PBEsol gives GdInS2 in No. 166 an E_form of -1.41 eV per atom.
rev-vdW-DF2 predicts that CH3F2NOS in No. 2 (under 0.5 GPa pressure) (remark: doubtful) has a mh* (harmonic average over directions) of 5.836 mₑ.
MACE-MPA-0 (machine-learned potential) gives Fe3Co in No. 71 a B0 of 215 GPa.
optB88-vdW gives Cu3Ag3Sn2Sb2 in No. 6 (remark: doubtful: it includes the strain energy of another functional's geometry) an E_form of 0.10 eV per atom.
r²SCAN gives Sr3HfFeRuO9 in No. 156 a DOS near EF (about ±0.4 eV) of 0.186 states/eV per atom, a spin polarization P close to the Fermi level of -94.52 % and a largest local magnetic moment (spin contribution) of 1.639 μB.
r²SCAN predicts that Ti2InTe4 in No. 10 (remark: doubtful) has a DOS near EF (about ±0.2 eV) of 0.676 states/eV per atom.
PBEsol gives double perovskite Ba2CdWO6 a lowest Γ-point phonon frequency excluding acoustic modes (imaginary reported as negative) of -105.8 cm^-1, an average ε∞ of 4.855, a direction-averaged n(0) of 2.203 and a signed birefringence (nε − nω) of 0.000.
HSE06 gives GeSnC in No. 13 a calculated E_gap of 0.00 eV.